At the HSE level, antiferrodistortive TiSrO3 shows an energy of formation of -3.27 eV/atom. In the lab, TiSrO3 (Pm-3m) shows a formation enthalpy of -400.9 kcal/mol (298 K).

At the r2SCAN+U+rVV10 level, Hg2MnI6 in C2/m shows a calculated band gap of 1.64 eV.